r2SCAN+U predicts that Cs2ZnNiF6 [R-3m] has a shortest Zn–F bond length of 2.03 Å, a shortest Ni–F bond length of 2.05 Å and a shortest Cs–F bond length of 2.99 Å.

DFT (r2SCAN) predicts that tetragonal Mn-Ag-Zn compound MnAgZn [P4/nmm, tetragonal] has a shortest Mn–Zn bond length of 2.67 Å and a shortest Ag–Zn bond length of 2.74 Å.

DFT (r2SCAN) gives Ca5Sn3 [I4/mcm] a Ca–Ca nearest-neighbor distance of 3.12 Å, a Sn–Sn nearest-neighbor distance of 3.12 Å and a shortest Ca–Sn bond length of 3.18 Å.

r2SCAN+rVV10 gives C11H16Cl3N3OV [P21] a shortest V–Cl bond length of 2.35 Å.

DFT (r2SCAN) gives monoclinic potassium cadmium oxide K$_{6}$Cd$_{2}$O$_{5}$ [Cm, monoclinic] a shortest Cd–O bond length of 2.03 Å and a shortest K–O bond length of 2.55 Å.

DFT (r2SCAN) gives cubic Y$_{4}$GeP$_{3}$ [Pm$\bar{3}$m, cubic] a shortest Y–Ge bond length of 2.86 Å and a shortest Y–P bond length of 2.86 Å.

r2SCAN+rVV10 gives triclinic cesium copper gold bromide CsCuAuBr$_{6}$ [P1, triclinic] a shortest Cu–Br bond length of 2.34 Å, a shortest Au–Br bond length of 2.42 Å and a shortest Cs–Br bond length of 3.60 Å.

r2SCAN+rVV10 predicts that Zn2BrCl3 [Pmm2] has a shortest Zn–Cl bond length of 2.28 Å and a shortest Zn–Br bond length of 2.40 Å.

r2SCAN+rVV10 gives orthorhombic Tl$_{5}$SbSe$_{4}$Cl$_{2}$ [Amm2, orthorhombic] a shortest Sb–Se bond length of 2.48 Å and a shortest Tl–Cl bond length of 3.17 Å.

DFT (r2SCAN) gives Na2Li2ZnTeO6 [C2] a shortest Te–O bond length of 1.94 Å, a shortest Zn–O bond length of 2.07 Å, a shortest Li–O bond length of 2.08 Å and a shortest Na–O bond length of 2.28 Å.

DFT (r2SCAN) predicts that SrLa(BO3)2 [C2/c] has a shortest B–O bond length of 1.36 Å, a shortest La–O bond length of 2.42 Å and a shortest Sr–O bond length of 2.52 Å.

DFT (r2SCAN) predicts that rhombohedral Sc-Mg-Pd compound ScMg$_{3}$Pd$_{3}$ [R3m, rhombohedral] has a shortest Sc–Pd bond length of 2.62 Å and a shortest Mg–Pd bond length of 2.63 Å.

r2SCAN+U gives monoclinic strontium cobalt titanium oxide Sr$_{3}$Co$_{2}$TiO$_{9}$ [C2, monoclinic] a shortest Co–O bond length of 1.78 Å, a shortest Ti–O bond length of 1.85 Å and a shortest Sr–O bond length of 2.62 Å.

r2SCAN+rVV10 gives monoclinic C$_{7}$H$_{3}$NO$_{6}$U [P2$_{1}$/c, monoclinic] a shortest C–H bond length of 1.08 Å, a shortest C–O bond length of 1.26 Å, a shortest C–N bond length of 1.34 Å, a C–C nearest-neighbor distance of 1.38 Å and a shortest U–O bond length of 1.77 Å.

r2SCAN+rVV10 gives triclinic C$_{14}$H$_{10}$FNOS [P$\bar{1}$, triclinic] a shortest C–H bond length of 1.08 Å, a shortest C–N bond length of 1.30 Å, a shortest C–O bond length of 1.35 Å, a shortest C–F bond length of 1.36 Å, a C–C nearest-neighbor distance of 1.38 Å and a shortest C–S bond length of 1.72 Å.

r2SCAN+rVV10 gives Cs2SnI2Cl4 [I4/mmm] a shortest Sn–Cl bond length of 2.47 Å, a shortest Sn–I bond length of 2.82 Å and a shortest Cs–Cl bond length of 3.77 Å.

DFT (r2SCAN) predicts that cubic Cu-Al compound Cu$_{7}$Al [Fm$\bar{3}$m, cubic] has a shortest Cu–Al bond length of 2.55 Å and a Cu–Cu nearest-neighbor distance of 2.55 Å.

DFT (r2SCAN) predicts that hexagonal Ti-Ta-Zn compound Ti$_{2}$TaZn$_{6}$ [P6/mmm, hexagonal] has a Zn–Zn nearest-neighbor distance of 2.43 Å, a shortest Ta–Zn bond length of 2.84 Å and a shortest Ti–Zn bond length of 2.84 Å.

DFT (r2SCAN) predicts that tetragonal Hf-Pt-Al compound Hf$_{2}$Pt$_{9}$Al [P4/mmm, tetragonal] has a shortest Pt–Al bond length of 2.76 Å, a Pt–Pt nearest-neighbor distance of 2.76 Å and a shortest Hf–Pt bond length of 2.80 Å.

DFT (r2SCAN) predicts that cubic Zr-Co compound Zr$_{6}$Co$_{23}$ [Fm$\bar{3}$m, cubic] has a Co–Co nearest-neighbor distance of 2.35 Å and a shortest Zr–Co bond length of 2.75 Å.

DFT (r2SCAN) predicts that tetragonal Sr-Ca-Rh-Sn compound Sr$_{2}$CaRh$_{4}$Sn$_{3}$ [P$\bar{4}$m2, tetragonal] has a shortest Rh–Sn bond length of 2.63 Å, a shortest Ca–Rh bond length of 2.77 Å and a shortest Sr–Sn bond length of 3.44 Å.

DFT (r2SCAN) gives tetragonal Cs-K-Ga compound Cs$_{2}$KGa$_{9}$ [I$\bar{4}$m2, tetragonal] a Ga–Ga nearest-neighbor distance of 2.44 Å, a shortest K–Ga bond length of 3.59 Å and a Cs–Cs nearest-neighbor distance of 3.68 Å.

r2SCAN+rVV10 predicts that orthorhombic potassium sodium indium antimonide K$_{2}$NaInSb$_{2}$ [Cmce, orthorhombic] has a shortest In–Sb bond length of 2.91 Å, a shortest Na–Sb bond length of 3.07 Å and a shortest K–Sb bond length of 3.57 Å.

DFT (r2SCAN) predicts that monoclinic Ni$_{8}$Ge$_{2}$Sb [C2/m, monoclinic] has a shortest Ni–Ge bond length of 2.33 Å and a shortest Ni–Sb bond length of 2.52 Å.